Calculated properties

Crystal	Space group	Theory	Direction-averaged hole mass m$_{h}$ (harmonic mean) [m_0]	Arithmetic mean of the Voigt and Reuss shear moduli [GPa]	Isotropic Young's modulus in the Voigt–Reuss–Hill (VRH) scheme [GPa]	Elastic constant C$_{11}$ [GPa]	Elastic constant C$_{12}$ [GPa]
CaMg$_{5}$Sb$_{4}$	P$\bar{3}$m1	r²SCAN	0.237	21.79	56.26	81.87	37.12